At the PBEsol on r²SCAN geometries level, Al interstitial in a-Ta₃₆Si₁₄N₅₀ (relaxed from the largest voids, mean over sites) (remark: the same calculation in r2SCAN missed its lab check; a learned potential made the glass; the glass settled further at some sites; an estimate, as the glass settled further at some sites; single hops understate the barrier to diffusion) shows a transition-state solution energy for the easiest hop, relative to bulk aluminum of 0.78 eV.